First-principles data

When Se4 Sn1 Zn2 (No. 121) (light: 520, lifetime: 1, gap: HSE06, bands: semilocal) is calculated with a photovoltaic cell's simulation (drift-diffusion, with HSE06's gap and AMSET on r²SCAN's bands), the cell efficiency under the laser at 520 nm is 54.9 %, the open-circuit voltage under the laser at 520 nm is 1.54 V, the short-circuit current per watt under the laser at 520 nm is 413 mA/W and the fill factor under the laser at 520 nm is 86 %.

We ran DFT-r2SCAN on Co1 N4 V1 Y2 (No. 4) and found that its formation energy is -1.23 eV/atom.

When As25 Ga27 N2 (No. 1) is calculated with AMSET (on r²SCAN's bands), the mobility of electrons in the cell is 6740.2 cm²/(V s) and the mobility of holes in the cell is 352.8 cm²/(V s).

When Hf1 La1 O5 Sb1 (No. 29) is calculated with r²SCAN+rVV10, the magnetic moment is 0.00 μB/atom.

We ran r²SCAN+rVV10 on Al1 Ge1 Se1 (No. 166) and found that its density is 4.09 g/cm³ and its energy above competing phases is 13 meV/atom.

When Fe1 Pt2 Re1 (No. 139) (double counting: fixed, kelvin: 600) is calculated with r²SCAN+DMFT at 600 K with a fixed double counting, paramagnetic, the paramagnet's gap by DMFT is 0.0 eV and the largest instantaneous local moment along one axis by DMFT is 2.31 μB.

When Al1 F7 Mn1 (No. 5) is calculated with r²SCAN+U (remark: the crystal is unstable), the energy to give off F2 is 1.87 eV per molecule.

We ran DFT-r2SCAN on a C1 Mn1 Mo1(111) slab (No. 31) and found that its surface energy is 2.35 J/m2.

We ran DFT-r2SCAN on a rhombohedral HgTiO3(11-26) slab (No. 161) and found that its surface energy is 0.90 J/m2.

We ran r²SCAN+rVV10 on La1 Sb1 Si1 Zn1 (No. 115) and found that its computed band gap is 0.00 eV.

When Ge2 Y1 Zn4 (No. 12) is calculated with DFT-r2SCAN, the computed band gap is 0.00 eV.

We ran DFT-r2SCAN on Ga2 O3 Si1 (No. 1) and found that its volume is 14.6 Å³/atom.

We ran DFT-r2SCAN on Au1 Cu1 Mg1 O2 (No. 25) and found that its density is 9.04 g/cm³, its energy above competing phases is 48 meV/atom, its cohesive energy is 4.39 eV/atom and its states at Fermi level is 0.09 per eV per atom.

We ran r²SCAN+rVV10 on Ge3 Te6 Tm2 (No. 5) and found that its formation energy is -0.73 eV/atom.

We ran r²SCAN+rVV10 on Bi3 O4 (No. 1) and found that its density is 9.14 g/cm³, its energy above competing phases is 43 meV/atom, its cohesive energy is 3.96 eV/atom and its states at Fermi level is 0.03 per eV per atom.

We ran r²SCAN+rVV10 on a Mg1 S4 Sb2(010) slab (No. 36) and found that its surface energy is 0.42 J/m2.